Simulation summary

- CCHCH2CH(O)CHC on W(110): rev-vdW-DF2 closest C(ads)–W(surf) contact 2.01 Å, closest O(ads)–W(surf) contact 2.07 Å, longest C-C bond length in the adsorbate 1.53 Å, internal C-O bond length of the adsorbate 1.46 Å